Simulation summary

* molecule with the structural formula H2FSi-OCH3: ωB97M-V (PySCF) energy change on reaction with one fluorine atom -1.699 eV
* H2FSi-OSiF3: ωB97M-V (PySCF, basis: jul-cc-pV(5+d)Z) energy change on reaction with one fluorine atom -0.607 eV